{"compound": "RbLiWO₄", "space_group": "P6₃, No. 173", "system": "with the lattice vectors of RbLiCrO₄", "method": "GW (G₀W₀@HSE06)", "calculated band gap [eV]": 7.32}
{"compound": "MnFePt₂Ni₄", "space_group": "Pmm2, No. 25", "method": "PET-OMat-S (machine-learned potential)", "polycrystalline shear modulus in the Voigt-Reuss-Hill approximation [GPa]": 90.71, "Hill-averaged Young's modulus [GPa]": 205.1, "Poisson's ratio (Voigt–Reuss–Hill average)": 0.131, "isotropic aggregate VP [km/s]": 4.174, "transverse elastic wave velocity in the polycrystal [km/s]": 2.721, "elastic Debye temperature θD [K]": 383.0}
{"compound": "C₁₄H₁₄Cl₂CdN₂O", "space_group": "P1̄, No. 2", "method": "r2SCAN+D3(BJ)", "remark": "doubtful", "hole effective mass mh* harmonically averaged over directions [m_e]": 2.307}
{"compound": "Pd₂Au₃In₂", "space_group": "C2/m, No. 12", "method": "r2SCAN", "volume [A^3/atom]": 17.6}
{"compound": "CdSnAs2", "space_group": "Amm2", "method": "HSE06", "DOS near EF (about ±0.4 eV) [states/eV per atom]": 0.100}
{"compound": "Ag₂InBS₄", "space_group": "I4̄, No. 82", "method": "r2SCAN", "calculated band gap [eV]": 1.46}
{"compound": "Hg3STe2", "space_group": "Imm2", "system": "on the lattice of Cd3STe2", "method": "PET-OMAD-S (machine-learned potential)", "polycrystalline shear modulus in the Voigt-Reuss-Hill approximation [GPa]": 12.27, "Hill-averaged Young's modulus [GPa]": 33.94, "Poisson's ratio (Voigt–Reuss–Hill average)": 0.383, "isotropic aggregate VP [km/s]": 2.844, "transverse elastic wave velocity in the polycrystal [km/s]": 1.238, "elastic Debye temperature θD [K]": 132.9}
{"compound": "TiSnPtS₆", "space_group": "P3m1, No. 156", "system": "ε_biax = +0.8% in the (0001) plane", "method": "ωB97X", "calculated min. direct gap [eV]": 5.377}
{"compound": "RbIBr₆", "space_group": "R3̄m, No. 166", "method": "r2SCAN", "calculated density [g/cm3]": 3.698, "average nearest-neighbor distance [Å]": 2.657, "lattice constant a [Å]": 10.81, "unit-cell parameter c [Å]": 9.214, "mean first-shell distance at the Br site [Å]": 2.445}
{"compound": "RhGa₂", "space_group": "Fm3̄m, No. 225", "system": "with the lattice vectors of RhSn₂", "method": "LDA", "DOS near EF (about ±0.2 eV) [states/eV per atom]": 0.663, "average electron speed at the Fermi level [10⁵ m/s]": 6.324, "polycrystalline shear modulus in the Voigt-Reuss-Hill approximation [GPa]": 19.53, "Hill-averaged Young's modulus [GPa]": 45.71, "C11 [GPa]": 45.03, "C12 [GPa]": 12.15}
{"compound": "corundum-type Mg₄Ta₂O₉", "system": "ε_biax = +1.5% in the (0001) plane", "method": "r2SCAN", "remark": "doubtful", "hole effective mass mh* harmonically averaged over directions [m_e]": 2.797}
{"compound": "LaTiPt2Ge2", "space_group": "P-3m1", "method": "PBEsol", "volume [A^3/atom]": 18.7}
{"compound": "BaScAuTe₃", "space_group": "Cmcm, No. 63", "method": "PET-OMat-S+D3(BJ) (machine-learned potential)", "heat of formation [eV/atom]": -1.13}
{"compound": "Hf₂PdN", "space_group": "Cmcm, No. 63", "system": "+3% strain applied along the [100] axis", "method": "HSE12s", "calculated band gap [eV]": 0.00}
{"compound": "V2CrMo", "space_group": "P4/mmm", "system": "on the lattice of V2CrMn", "method": "PET-OMat-S (machine-learned potential)", "polycrystalline shear modulus in the Voigt-Reuss-Hill approximation [GPa]": 78.21, "Hill-averaged Young's modulus [GPa]": 218.1, "C11 [GPa]": 439.8, "C12 [GPa]": 328.3, "C13 [GPa]": 257.4, "C33 [GPa]": 534.4}
{"compound": "SiH₈", "space_group": "I4̄m2, No. 119", "system": "0.5 GPa", "method": "PET-OMAD-S+D3(BJ) (machine-learned potential)", "volume [A^3/atom]": 8.8}
{"compound": "Sc₅IrGa₂", "space_group": "I4/mmm, No. 139", "method": "MACE-MPA-0 (machine-learned potential)", "frequency of the lowest Γ-point optical mode (negative values denote imaginary frequencies) [cm^-1]": 29.02}
{"compound": "HfIrSn", "space_group": "Pnma, No. 62", "method": "BLYP", "remark": "doubtful: it includes the strain energy of another functional's geometry", "total energy with respect to the P6̄2m structure [meV atom⁻¹]": 170.2}
{"compound": "MgHgBeS3", "space_group": "P3m1", "method": "PBEsol", "hole effective mass mh* harmonically averaged over directions [m_e]": 0.440, "polycrystalline shear modulus in the Voigt-Reuss-Hill approximation [GPa]": 17.60, "Hill-averaged Young's modulus [GPa]": 48.42, "C11 [GPa]": 83.43, "C12 [GPa]": 46.81}
{"compound": "Cu5Ni", "space_group": "P4/mmm", "method": "PBEsol", "volume [A^3/atom]": 11.2}
{"compound": "IrGe", "space_group": "Pnma, No. 62", "method": "rSCAN", "DOS near EF (about ±0.2 eV) [states/eV per atom]": 0.507}
{"compound": "Ag₂Rh₅", "space_group": "I4/mmm, No. 139", "method": "HSE06", "calculated band gap [eV]": 0.00}
{"compound": "MgHg2Be2Se5", "space_group": "I-4m2", "method": "HSE06", "volume [A^3/atom]": 23.4}
{"compound": "Sc6MnGeN", "space_group": "F-43m", "method": "PBEsol+SOC", "DOS near EF (about ±0.2 eV) [states/eV per atom]": 0.979, "maximum atom-resolved spin moment [μB]": 3.454, "maximum magnitude of the site-projected orbital moment [μB]": 0.015}
{"compound": "FeCoPd2", "space_group": "P3m1", "method": "PBEsol", "total magnetic moment per atom [μB/atom]": 1.28}
{"compound": "Fe4GaAl5", "space_group": "P4/mmm", "system": "spins ferromagnetic", "method": "PBEsol", "heat of formation [eV/atom]": -0.28}
{"compound": "TiBi2FeO6", "space_group": "R-3", "method": "LAK", "remark": "doubtful: it includes the strain energy of another functional's geometry", "heat of formation [eV/atom]": -1.96}
{"compound": "Cd5BeSe4Te2", "space_group": "P3m1", "method": "SOGGA", "C44 [GPa]": 11.83, "Poisson's ratio (Voigt–Reuss–Hill average)": 0.390, "isotropic aggregate VP [km/s]": 3.413, "transverse elastic wave velocity in the polycrystal [km/s]": 1.449, "elastic Debye temperature θD [K]": 160.7}
{"compound": "hexagonal La2O3", "space_group": "P-3m1", "system": "+2% biaxial strain in the (11-20) plane, other dimensions held", "method": "PBEsol", "average nearest-neighbor distance [Å]": 2.442, "shortest O–neighbor distance in the first coordination shell [Å]": 2.370, "longest O–neighbour distance in the first coordination sphere [Å]": 2.775}
{"compound": "AuSn", "space_group": "Pm3̄m, No. 221", "method": "LDA", "DOS near EF (about ±0.2 eV) [states/eV per atom]": 0.415}
{"compound": "Be2Cd2Se3Te", "space_group": "C2", "method": "PBEsol", "frequency of the lowest Γ-point optical mode (negative values denote imaginary frequencies) [cm^-1]": 54.39, "mean high-frequency relative permittivity": 7.419, "mean long-wavelength refractive index": 2.724}
{"compound": "Hf₂Pt₂SSe₇", "space_group": "P3m1, No. 156", "method": "rev-vdW-DF2", "heat of formation [eV/atom]": -0.92}